Simulation summary

At the LAK with a full core hole on r2SCAN geometries level, an O atom (neighbours Ga at 1.81 Å (which has 4 O), Zn at 1.96 Å (4 O), Zn at 1.96 Å (4 O); 2.81 Å from the defect) at an O vacancy (charge 0; the missing O was bonded to 1 In, 1 Ga and 2 Zn; nearest metals In at 1.7 Å, Ga at 1.7 Å, Zn at 2.4 Å, Zn at 2.8 Å and In at 3.6 Å) in amorphous InGaZnO4 (1 eV broadening, energy scale calibrated to ZnO's measured peak) (remark: such values missed their lab check; a learned potential made the glass) shows an onset of the O K-edge absorption (where the cross-section reaches 0.25 Mb) of 531.68 eV, a centroid of the O K-edge absorption (over 528 to 548 eV) of 538.74 eV, a peak energy of the O K-edge absorption (1st of 5 peaks) of 532.9 eV, a peak energy of the O K-edge absorption (2nd of 5 peaks) of 535.2 eV, a peak energy of the O K-edge absorption (3rd of 5 peaks) of 538.7 eV and a peak energy of the O K-edge absorption (4th of 5 peaks) of 540.5 eV.